NH₂/NH₃-terminated AlN(0001) (3:1, one ligand on every top Al) after HCl adsorption at 2.0 nm⁻², in-plane supercell area: 1.00 nm2 | r²SCAN+rVV10 (remark: a rebuilt layer, which a real surface needn't reach; the polar slab has an unscreened field) | number of broken back bonds in the cell: 3